| Compound | Space group | Case | observed | Method | Result |
|---|---|---|---|---|---|
| V3O5 | P-1 | (01-2) surface | - | r2SCAN+U | NH3 adsorption energy at a metal or metalloid cation site -1.40 eV |
| Pd2B(120) slab | Pnnm | - | - | r2SCAN | surface energy 1.59 J m-2 |
| In2SbTe | P4/mmm | interstitial H (H_i) | - | r2SCAN+rVV10 | binding energy (BE) of one additional H atom -0.65 eV; relaxation volume of one H interstitial 11.0 Å^3; net cell magnetic moment change ΔM for one added H atom 0.00 μB |
| Ag2MgGeS4 | Pc | - | - | r2SCAN+rVV10 | theoretical electronic band gap 1.87 eV |
| molybdenum digermanide | Pnma | - | MoGe2 (phase not stated): band gap = 0 eV (metallic, no gap) | PBEsol | theoretical electronic band gap 0.00 eV |
| Mo3PdPtN(201) slab | P213 | - | - | r2SCAN | surface energy 2.63 J m-2 |
| zinc-blende beryllium selenide | F-43m | - | - | r2SCAN+rVV10 | average volume per atom 17.1 Å³/atom |
| Hg2CdO2(SO4) | P-1 | (001) slab | - | r2SCAN+rVV10 | χ (semilocal DFT) 4.62 eV; depth of the valence band maximum below the vacuum level in semilocal DFT 6.48 eV |
| RbCu2TaSe4 | Ama2 | - | - | r2SCAN | shear modulus 11 GPa; E 28 GPa |
| LiV6Se8 | P1 | - | - | r2SCAN+rVV10 | formation energy -0.94 eV atom⁻¹ |
| ordered AgAlTe1.5S0.5 | C2 | - | - | r2SCAN | average volume per atom 28.0 Å³/atom |
| ordered GaSe0.5S0.5 | P3m1 | - | - | an optimally tuned hybrid (PBE-based) | tuned percentage of short-range HF exchange 33.3 %; position variance ⟨r²⟩ − ⟨r⟩² of the tuning Wannier function 4.42 Å² |